DFT results

| Formula | Space group | Case | Functional | Magnetization M [Bohr magnetons per atom] |
|---|---|---|---|---|
| TaCo2Ga | Fm-3m | -3.6% biaxial strain parallel to (001) | DFT-PBEsol | 0.28 |
| Ru2Rh2Co | Immm | - | DFT-HSE06 | 0.83 |